Computed values

When an O vacancy with 2 of its neighboring O swapped for 2 N, near the a-HfO₂/a-SiO₂ interface (at a depth of 1.2 Å in amorphous HfO₂ from interface 1) is calculated with HISS (remark: one site in one model; the same calculation in HSE06 missed its lab check), the transition level above valence band of amorphous HfO2 (-1/-2) is 4.94 eV.